Simulation summary

Ni3Sb [Pmmn] (r2SCAN structure, axes a < c < b) was studied in r²SCAN, where its specific Sharvin conductance, (001) plane equals 0.858 ×10¹⁵ S/m², its specific Sharvin conductance, (100) plane equals 0.976 ×10¹⁵ S/m², its specific Sharvin conductance, (010) plane equals 0.742 ×10¹⁵ S/m², its specific Sharvin conductance, (110) plane equals 0.923 ×10¹⁵ S/m², its specific Sharvin conductance, (101) plane equals 0.960 ×10¹⁵ S/m² and its specific Sharvin conductance, (011) plane equals 0.796 ×10¹⁵ S/m².
Fe2P-type Ni2P (after r2SCAN structural relaxation) was studied in GGA-PBEsol, where its specific Sharvin conductance, (0001) plane equals 0.686 ×10¹⁵ S/m², its specific Sharvin conductance, (10-10) plane equals 0.650 ×10¹⁵ S/m², its specific Sharvin conductance, (11-20) plane equals 0.666 ×10¹⁵ S/m² and its specific Sharvin conductance, (10-11) plane equals 0.655 ×10¹⁵ S/m².
Within r²SCAN, Ga3 Zr2 [Fdd2] (relaxed using the r2SCAN functional, c the shortest axis and b the longest) is found to have a specific Sharvin conductance, (111) plane of 0.435 ×10¹⁵ S/m².
Al1 Au1 Ca1 [Pnma] (relaxed using the r2SCAN functional, b the shortest axis and c the longest) was studied in r2SCAN+SOC, where its specific Sharvin conductance, (001) plane equals 0.330 ×10¹⁵ S/m², its specific Sharvin conductance, (100) plane equals 0.274 ×10¹⁵ S/m², its specific Sharvin conductance, (010) plane equals 0.394 ×10¹⁵ S/m², its specific Sharvin conductance, (110) plane equals 0.373 ×10¹⁵ S/m², its specific Sharvin conductance, (101) plane equals 0.317 ×10¹⁵ S/m² and its specific Sharvin conductance, (011) plane equals 0.396 ×10¹⁵ S/m².
Pd2 Tl1 [Pnma] (relaxed using the r2SCAN functional, b the shortest axis and c the longest) was studied in r2SCAN+SOC, where its specific Sharvin conductance, (111) plane equals 0.507 ×10¹⁵ S/m².
Within r2SCAN+SOC, In2 Ir1 Sr1 [Cmcm] (crystal structure from r2SCAN, cell edges a, c, b in order of increasing length) is found to have a specific Sharvin conductance, (001) plane of 0.416 ×10¹⁵ S/m², a specific Sharvin conductance, (100) plane of 0.482 ×10¹⁵ S/m², a specific Sharvin conductance, (010) plane of 0.232 ×10¹⁵ S/m², a specific Sharvin conductance, (110) plane of 0.459 ×10¹⁵ S/m², a specific Sharvin conductance, (101) plane of 0.476 ×10¹⁵ S/m² and a specific Sharvin conductance, (011) plane of 0.381 ×10¹⁵ S/m².
SrTl2 [P63/mmc] (r2SCAN structure) was studied in r2SCAN+SOC, where its specific Sharvin conductance, (0001) plane equals 0.119 ×10¹⁵ S/m², its specific Sharvin conductance, (10-10) plane equals 0.132 ×10¹⁵ S/m², its specific Sharvin conductance, (11-20) plane equals 0.133 ×10¹⁵ S/m² and its specific Sharvin conductance, (10-11) plane equals 0.133 ×10¹⁵ S/m².
CaCu5-type YCu5 was studied in r2SCAN+SOC (remark: not checked against measurements), where its specific Sharvin conductance, (0001) plane equals 0.972 ×10¹⁵ S/m², its specific Sharvin conductance, (10-10) plane equals 0.589 ×10¹⁵ S/m², its specific Sharvin conductance, (11-20) plane equals 0.621 ×10¹⁵ S/m², its specific Sharvin conductance, (10-11) plane equals 0.879 ×10¹⁵ S/m² and its average Sharvin conductance per unit area over all plane orientations equals 0.773 ×10¹⁵ S/m².
InTaSe2 [P-6m2] (r2SCAN structure) was studied in LAK (remark: the lattice has imaginary phonons at 295 K in one or more functionals), where its specific Sharvin conductance, (0001) plane equals 0.220 ×10¹⁵ S/m², its specific Sharvin conductance, (10-10) plane equals 0.369 ×10¹⁵ S/m², its specific Sharvin conductance, (11-20) plane equals 0.367 ×10¹⁵ S/m² and its specific Sharvin conductance, (10-11) plane equals 0.372 ×10¹⁵ S/m².
Os2Al3 [I4/mmm] was studied in GGA-PBEsol (remark: not checked against measurements), where its specific Sharvin conductance, (001) plane equals 0.240 ×10¹⁵ S/m², its specific Sharvin conductance, (100) plane equals 0.565 ×10¹⁵ S/m², its specific Sharvin conductance, (110) plane equals 0.594 ×10¹⁵ S/m², its specific Sharvin conductance, (101) plane equals 0.555 ×10¹⁵ S/m², its specific Sharvin conductance, (111) plane equals 0.589 ×10¹⁵ S/m² and its average Sharvin conductance per unit area over all plane orientations equals 0.497 ×10¹⁵ S/m².
Within r²SCAN, Sc4BCl6 [Pbam] (r2SCAN structure, axes c < a < b) is found to have a specific Sharvin conductance, (001) plane of 0.250 ×10¹⁵ S/m², a specific Sharvin conductance, (100) plane of 0.0392 ×10¹⁵ S/m², a specific Sharvin conductance, (010) plane of 0.0422 ×10¹⁵ S/m², a specific Sharvin conductance, (110) plane of 0.0451 ×10¹⁵ S/m², a specific Sharvin conductance, (101) plane of 0.240 ×10¹⁵ S/m² and a specific Sharvin conductance, (011) plane of 0.241 ×10¹⁵ S/m².
Within r²SCAN, ZrMoGe [Pnma] (r2SCAN structure, axes b < a < c) is found to have a specific Sharvin conductance, (001) plane of 0.349 ×10¹⁵ S/m², a specific Sharvin conductance, (100) plane of 0.382 ×10¹⁵ S/m², a specific Sharvin conductance, (010) plane of 0.286 ×10¹⁵ S/m², a specific Sharvin conductance, (110) plane of 0.302 ×10¹⁵ S/m², a specific Sharvin conductance, (101) plane of 0.362 ×10¹⁵ S/m² and a specific Sharvin conductance, (011) plane of 0.290 ×10¹⁵ S/m².
Within LAK, LiAu3 [Pm-3m] (r2SCAN structure) is found to have a specific Sharvin conductance, (001) plane of 0.647 ×10¹⁵ S/m², a specific Sharvin conductance, (110) plane of 0.687 ×10¹⁵ S/m² and a specific Sharvin conductance, (111) plane of 0.690 ×10¹⁵ S/m².
Within r²SCAN, Ga1 Ni1 Zr1 [P-62m] (after r2SCAN structural relaxation) is found to have a specific Sharvin conductance, (0001) plane of 0.573 ×10¹⁵ S/m², a specific Sharvin conductance, (10-10) plane of 0.0843 ×10¹⁵ S/m², a specific Sharvin conductance, (11-20) plane of 0.0853 ×10¹⁵ S/m² and a specific Sharvin conductance, (10-11) plane of 0.495 ×10¹⁵ S/m².
Within LAK, B3 Re7 [P6_3mc] (after r2SCAN structural relaxation) is found to have a specific Sharvin conductance, (0001) plane of 0.499 ×10¹⁵ S/m², a specific Sharvin conductance, (10-10) plane of 0.441 ×10¹⁵ S/m², a specific Sharvin conductance, (11-20) plane of 0.437 ×10¹⁵ S/m² and a specific Sharvin conductance, (10-11) plane of 0.486 ×10¹⁵ S/m².
Within GGA-PBEsol, LuGa3 [Pm-3m] (remark: not checked against measurements) is found to have a specific Sharvin conductance, (001) plane of 0.825 ×10¹⁵ S/m², a specific Sharvin conductance, (110) plane of 0.826 ×10¹⁵ S/m², a specific Sharvin conductance, (111) plane of 0.811 ×10¹⁵ S/m² and an average Sharvin conductance per unit area over all plane orientations of 0.826 ×10¹⁵ S/m².
KHg2-type SrAl2 (crystal structure from r2SCAN, cell edges a, c, b in order of increasing length) was studied in HSE, where its specific Sharvin conductance, (111) plane equals 0.141 ×10¹⁵ S/m².
orthorhombic Y3Ge5 (crystal structure from r2SCAN, cell edges a, c, b in order of increasing length) was studied in HSE, where its specific Sharvin conductance, (001) plane equals 0.147 ×10¹⁵ S/m², its specific Sharvin conductance, (100) plane equals 0.220 ×10¹⁵ S/m², its specific Sharvin conductance, (010) plane equals 0.319 ×10¹⁵ S/m², its specific Sharvin conductance, (110) plane equals 0.236 ×10¹⁵ S/m², its specific Sharvin conductance, (101) plane equals 0.221 ×10¹⁵ S/m² and its specific Sharvin conductance, (011) plane equals 0.244 ×10¹⁵ S/m².
Ba1 Ge2 Ru2 [Fddd] (r2SCAN-relaxed structure, a < b < c) was studied in r2SCAN+SOC, where its specific Sharvin conductance, (001) plane equals 0.0922 ×10¹⁵ S/m², its specific Sharvin conductance, (100) plane equals 0.141 ×10¹⁵ S/m², its specific Sharvin conductance, (010) plane equals 0.177 ×10¹⁵ S/m², its specific Sharvin conductance, (110) plane equals 0.145 ×10¹⁵ S/m², its specific Sharvin conductance, (101) plane equals 0.131 ×10¹⁵ S/m² and its specific Sharvin conductance, (011) plane equals 0.148 ×10¹⁵ S/m².
TaIrSi [Pnma] (r2SCAN structure, axes b < a < c) was studied in r²SCAN, where its specific Sharvin conductance, (001) plane equals 0.135 ×10¹⁵ S/m², its specific Sharvin conductance, (100) plane equals 0.153 ×10¹⁵ S/m², its specific Sharvin conductance, (010) plane equals 0.190 ×10¹⁵ S/m², its specific Sharvin conductance, (110) plane equals 0.178 ×10¹⁵ S/m², its specific Sharvin conductance, (101) plane equals 0.147 ×10¹⁵ S/m² and its specific Sharvin conductance, (011) plane equals 0.181 ×10¹⁵ S/m².
NbRuP [Pnma] (r2SCAN structure, axes b < a < c) was studied in r²SCAN, where its specific Sharvin conductance, (001) plane equals 0.136 ×10¹⁵ S/m², its specific Sharvin conductance, (100) plane equals 0.190 ×10¹⁵ S/m², its specific Sharvin conductance, (010) plane equals 0.207 ×10¹⁵ S/m², its specific Sharvin conductance, (110) plane equals 0.211 ×10¹⁵ S/m², its specific Sharvin conductance, (101) plane equals 0.172 ×10¹⁵ S/m² and its specific Sharvin conductance, (011) plane equals 0.198 ×10¹⁵ S/m².
6R-CaGe2 [R-3m] (r2SCAN structure) was studied in GGA-PBEsol, where its specific Sharvin conductance, (0001) plane equals 0.0881 ×10¹⁵ S/m², its specific Sharvin conductance, (10-10) plane equals 0.118 ×10¹⁵ S/m², its specific Sharvin conductance, (11-20) plane equals 0.117 ×10¹⁵ S/m² and its specific Sharvin conductance, (10-11) plane equals 0.118 ×10¹⁵ S/m².
Within GGA-PBEsol, Rh1 Si1 Ta1 [Pnma] (relaxed using the r2SCAN functional, b the shortest axis and c the longest) is found to have a specific Sharvin conductance, (001) plane of 0.142 ×10¹⁵ S/m², a specific Sharvin conductance, (100) plane of 0.139 ×10¹⁵ S/m², a specific Sharvin conductance, (010) plane of 0.175 ×10¹⁵ S/m², a specific Sharvin conductance, (110) plane of 0.164 ×10¹⁵ S/m², a specific Sharvin conductance, (101) plane of 0.138 ×10¹⁵ S/m² and a specific Sharvin conductance, (011) plane of 0.170 ×10¹⁵ S/m².
Cu4 Rb1 Se3 [P4/mmm] (after r2SCAN structural relaxation) was studied in r2SCAN+SOC, where its specific Sharvin conductance, (001) plane equals 0.0797 ×10¹⁵ S/m², its specific Sharvin conductance, (100) plane equals 0.277 ×10¹⁵ S/m², its specific Sharvin conductance, (110) plane equals 0.258 ×10¹⁵ S/m², its specific Sharvin conductance, (101) plane equals 0.263 ×10¹⁵ S/m² and its specific Sharvin conductance, (111) plane equals 0.252 ×10¹⁵ S/m².
Ga1 Ni2 Sc1 [Fm-3m] was studied in TASK (remark: not checked against measurements), where its specific Sharvin conductance, (001) plane equals 0.758 ×10¹⁵ S/m², its specific Sharvin conductance, (110) plane equals 0.864 ×10¹⁵ S/m², its specific Sharvin conductance, (111) plane equals 0.933 ×10¹⁵ S/m² and its average Sharvin conductance per unit area over all plane orientations equals 0.859 ×10¹⁵ S/m².
NiPdAs [P-62m] (r2SCAN structure) was studied in r²SCAN, where its specific Sharvin conductance, (0001) plane equals 0.633 ×10¹⁵ S/m², its specific Sharvin conductance, (10-10) plane equals 0.567 ×10¹⁵ S/m², its specific Sharvin conductance, (11-20) plane equals 0.589 ×10¹⁵ S/m² and its specific Sharvin conductance, (10-11) plane equals 0.603 ×10¹⁵ S/m².
Ti2C [Fd-3m] (r2SCAN structure) was studied in GGA-PBEsol, where its specific Sharvin conductance, (001) plane equals 0.316 ×10¹⁵ S/m², its specific Sharvin conductance, (110) plane equals 0.328 ×10¹⁵ S/m² and its specific Sharvin conductance, (111) plane equals 0.343 ×10¹⁵ S/m².
Within LAK, As1 Nb1 Si1 [P4/nmm] (after r2SCAN structural relaxation) is found to have a specific Sharvin conductance, (001) plane of 0.146 ×10¹⁵ S/m², a specific Sharvin conductance, (100) plane of 0.169 ×10¹⁵ S/m², a specific Sharvin conductance, (110) plane of 0.169 ×10¹⁵ S/m², a specific Sharvin conductance, (101) plane of 0.171 ×10¹⁵ S/m² and a specific Sharvin conductance, (111) plane of 0.170 ×10¹⁵ S/m².
Within HSE, La3 Pd4 [R-3] (after r2SCAN structural relaxation) is found to have a specific Sharvin conductance, (0001) plane of 0.377 ×10¹⁵ S/m², a specific Sharvin conductance, (10-10) plane of 0.247 ×10¹⁵ S/m², a specific Sharvin conductance, (11-20) plane of 0.248 ×10¹⁵ S/m² and a specific Sharvin conductance, (10-11) plane of 0.354 ×10¹⁵ S/m².
Within r²SCAN, FeB-type YNi (relaxed using the r2SCAN functional, b the shortest axis and a the longest) is found to have a specific Sharvin conductance, (001) plane of 0.360 ×10¹⁵ S/m², a specific Sharvin conductance, (100) plane of 0.504 ×10¹⁵ S/m², a specific Sharvin conductance, (010) plane of 0.557 ×10¹⁵ S/m², a specific Sharvin conductance, (110) plane of 0.574 ×10¹⁵ S/m², a specific Sharvin conductance, (101) plane of 0.431 ×10¹⁵ S/m² and a specific Sharvin conductance, (011) plane of 0.493 ×10¹⁵ S/m².
Within GGA-PBEsol, Ti3Pt5 [Ibam] (r2SCAN structure, axes a < c < b) is found to have a specific Sharvin conductance, (001) plane of 0.362 ×10¹⁵ S/m², a specific Sharvin conductance, (100) plane of 0.410 ×10¹⁵ S/m², a specific Sharvin conductance, (010) plane of 0.285 ×10¹⁵ S/m², a specific Sharvin conductance, (110) plane of 0.392 ×10¹⁵ S/m², a specific Sharvin conductance, (101) plane of 0.397 ×10¹⁵ S/m² and a specific Sharvin conductance, (011) plane of 0.347 ×10¹⁵ S/m².
Within LAK, BaHg2Tl2 [P42/mnm] (r2SCAN structure) is found to have a specific Sharvin conductance, (001) plane of 0.306 ×10¹⁵ S/m², a specific Sharvin conductance, (100) plane of 0.211 ×10¹⁵ S/m², a specific Sharvin conductance, (110) plane of 0.213 ×10¹⁵ S/m², a specific Sharvin conductance, (101) plane of 0.296 ×10¹⁵ S/m² and a specific Sharvin conductance, (111) plane of 0.287 ×10¹⁵ S/m².